Simulation summary

When the C(O)-Hᵢ complex in ordered Hf₀.₅Zr₀.₅O₂ (space group Pc, No. 7) (on the O site with 2 Hf + 1 Zr neighbours at a mean 2.11 Å, net spin 1 μB at charge +2 and 0 μB at charge +1, in a metastable form at charge +1) is calculated with hybrid DFT (HSE06) (remark: it has rearranged away from the named sites; one charge is never the lowest (negative U)), the (2+/+) defect level above the top of the valence band is 2.37 eV and the (2+/+) defect level below the bottom of the conduction band is 3.24 eV.